Computed values

According to DFT-HSE06, an O vacancy near the interface of amorphous La2O3 on amorphous SiO2 (2.2 Å into the amorphous La2O3 from interface 2, at a site bonded to 4 La) (remark: one site in one model; the glass itself may hold the carrier; a nearby site is lower; a lower state of another sort isn't counted; this method missed its lab check) has a +1/0 trap level above the valence band edge of amorphous La2O3 of 3.94 eV, a thermodynamic transition level (+1/0), energy below the conduction band minimum of amorphous La2O3 of 0.79 eV, a +1/0 trap level above the valence band edge of amorphous SiO2 of 6.06 eV and a thermodynamic transition level (+1/0), energy below the conduction band minimum of amorphous SiO2 of 1.41 eV.